Computed values

- AlVB (space group Cmcm), compare: mixture: BEEF-vdW against the same mixture reaction energy for formation from competing phases with the BEEF-vdW functional 44 meV/atom
- rock-salt NbC, compare: mixture: BEEF-vdW against the same mixture reaction energy for formation from competing phases with the BEEF-vdW functional 19 meV/atom
- NiSi$_{3}$As (space group P$\bar{3}$m1), compare: mixture: BEEF-vdW against the same mixture reaction energy for formation from competing phases with the BEEF-vdW functional 36 meV/atom
- Al$_{6}$Th$_{2}$Tb (space group P6/mmm), compare: mixture: BEEF-vdW against the same mixture reaction energy for formation from competing phases with the BEEF-vdW functional 16 meV/atom
- AlLaF$_{6}$ (space group R$\bar{3}$), compare: mixture: BEEF-vdW against the same mixture reaction energy for formation from competing phases with the BEEF-vdW functional 57 meV/atom